Ge(111) with one Br on each top Ge atom, etch step (*Ge)3GeBr + H2O(g) + H2O(g) → (*Ge)3Ge(OH) + HBr(g) + H2O(g) (H2O replacing Br, with a second H2O as the proton's relay), 1.25 nm² surface cell by transition-state theory on ωB97M-V//r2SCAN+rVV10 (remark: r2SCAN+rVV10 missed its lab check on barriers; a higher saddle may lie on the way) => log10 of the surface reaction rate constant in s⁻¹ at 25 °C, from the adsorbed state -14.5, log10 of the surface reaction rate constant in s⁻¹ at 250 °C, from the adsorbed state -4.8, log10 of the surface reaction rate constant in s⁻¹ at 600 °C, from the adsorbed state 0.2
α-cristobalite SiO2(101) with 4.9 single silanols per nm², reaction O-H* + MnCp2 → O-Mn(C5H5)* + CpH (first ligand exchange), 1.63 nm² cell by transition-state theory on r2SCAN+rVV10 (remark: this method missed its lab check on barriers; a spin crossing wasn't calculated) => log10 of the surface reaction rate constant in s⁻¹, starting from the adsorbed state, at 100 °C 7.2, log10 of the surface reaction rate constant in s⁻¹, starting from the adsorbed state, at 200 °C 8.6, log10 of the surface reaction rate constant in s⁻¹, starting from the adsorbed state, at 300 °C 9.5, log10 of the surface reaction rate constant in s⁻¹, starting from the adsorbed state, at 400 °C 10.1